DFT results

Crystal; Space group; Method; Result
ZnHg3Te4; P-43m; GGA-PBEsol; "shear modulus (Hill average) 15.69 GPa; Young's modulus (Hill average) 42.08 GPa; elastic constant C11 56.46 GPa; elastic constant C12 37.90 GPa; elastic constant C44 22.30 GPa; Poisson's ratio (Hill average) 0.341"
Au2AgCu2Ga2; C2/m; PET-OMAD-S (machine-learned potential); "shear modulus (Hill average) 18.75 GPa; Young's modulus (Hill average) 53.41 GPa; Poisson's ratio (Hill average) 0.425; longitudinal speed of sound in a polycrystal 3.411 km/s; transverse speed of sound in a polycrystal 1.235 km/s; elastic Debye temperature 170.0 K"